First-principles data

According to DFT (r2SCAN), hexagonal ZnMg$_{5}$O$_{6}$ (P$\bar{6}$m2, #187) has a lattice constant a of 3.477 Å, a lattice constant c of 12.62 Å, a density of 3.556 g/cm³ and a mean distance to the nearest neighbour of 2.008 Å.
At the DFT (r2SCAN) level, GaAlBN3 (P3m1) (at 6 GPa) shows a lattice constant a of 2.941 Å, a lattice constant c of 7.242 Å, a density of 4.577 g/cm³, a mean distance to the nearest neighbour of 1.720 Å, a shortest distance from B to its first shell of neighbours of 1.505 Å and a longest distance from B to its first shell of neighbours of 1.505 Å.
At the DFT-PBEsol level, Ga7As6Sb (I-4m2) (-1.6% biaxial strain in the (001) plane) shows a lattice constant a of 3.991 Å, a lattice constant c of 40.53 Å, a density of 5.448 g/cm³, a mean distance to the nearest neighbour of 2.457 Å, a shortest distance from Sb to its first shell of neighbours of 2.577 Å and a longest distance from Sb to its first shell of neighbours of 2.577 Å.
At the DFT-PBE level, trigonal Ta$_{3}$HfC$_{2}$N$_{2}$ (P3m1, #156) (uniaxial [0001] strain of -0.8%) shows a lattice constant a of 3.093 Å, a lattice constant c of 11.27 Å, a density of 13.75 g/cm³, a mean distance to the nearest neighbour of 2.263 Å, a shortest distance from C to its first shell of neighbours of 2.228 Å and a longest distance from C to its first shell of neighbours of 2.302 Å.
According to PBE+D3(BJ), trigonal TaHf$_{2}$S$_{5}$Se (P3m1, #156) has a lattice constant a of 3.527 Å, a lattice constant c of 17.45 Å, a density of 6.867 g/cm³, a mean distance to the nearest neighbour of 2.526 Å, a shortest distance from Ta to its first shell of neighbours of 2.492 Å and a longest distance from Ta to its first shell of neighbours of 2.620 Å.
According to DFT (r2SCAN), monoclinic Al$_{2}$In$_{3}$As$_{5}$ (Cm, #8) has a lattice constant a of 13.88 Å, a lattice constant b of 4.190 Å, a lattice constant c of 10.28 Å, a density of 4.929 g/cm³, a mean distance to the nearest neighbour of 2.528 Å and a β of the conventional cell of 119.4 °.
According to DFT-PBEsol, cubic AlAgPtRu (F$\bar{4}$3m, #216) has a lattice constant a of 6.158 Å, a density of 12.26 g/cm³ and a mean distance to the nearest neighbour of 2.667 Å.
According to DFT-PBE, tetragonal copper monoxide (P4$_{2}$/mmc, #131) (at p = 4 GPa) has a lattice constant a of 2.911 Å, a lattice constant c of 5.153 Å, a density of 6.050 g/cm³, a mean distance to the nearest neighbour of 1.944 Å, a shortest distance from Cu to its first shell of neighbours of 1.944 Å and a longest distance from Cu to its first shell of neighbours of 1.944 Å. Experimentally, CuO (C2/c) at ambient pressure has a density of 6.4 g/cm³ (293 to 298 K).